Calculated properties

Formula & Theory & Free energy of segregation to grain boundaries [eV] & Segregation energy at the deepest site [eV] & Volume added per dissolved atom [Å³] \\
\hline
Co solute in Al at 850 K & r²SCAN & -0.691 & -1.094 & -10.993 \\
Br solute in Mo at 850 K & r²SCAN & -1.491 & -2.413 & 1.465 \\
Pd solute in Au at 750 K & r²SCAN & -0.065 & 0.010 & -2.882 \\
Zn in W at 750 K & r²SCAN & -0.868 & -1.119 & -1.717 \\